First-principles data

r2SCAN+rVV10 on rescaled rev-vdW-DF2 geometries run on subsurface interstitial C under the Ru(10-10) surface, 1.4 C atoms/nm², most stable site up to 2.15 Å deep (remark: the same calculation in rev-vdW-DF2 missed its lab check on pure metals) finished: carbon absorption energy from CH4 gas with release of 2 H2 to the gas phase (positive = endothermic) = 2.39 eV, energy referenced to carbon adsorbed on the surface = 0.80 eV
BEEF-vdW on rescaled rev-vdW-DF2 geometries run on O absorbed interstitially just under the (100) surface of Cu, O areal density 1.7 nm⁻², energetically preferred site between 2.15 and 4.3 Å deep (remark: the same calculation in rev-vdW-DF2 missed its lab check on pure metals) finished: reaction energy for H2O(g) → O(absorbed) + H2(g) (negative if exothermic) = 2.33 eV, energy referenced to oxygen adsorbed on the surface = 1.87 eV
r2SCAN+rVV10 on rescaled rev-vdW-DF2 geometries run on H absorbed interstitially just under the (100) surface of Ir, H areal density 1.7 nm⁻², energetically preferred site between 2.15 and 4.3 Å deep (remark: the same calculation in rev-vdW-DF2 missed its lab check on pure metals; the real surface reconstructs, unlike this one) finished: absorption energy per H atom with respect to H2 gas (negative when exothermic) = 0.93 eV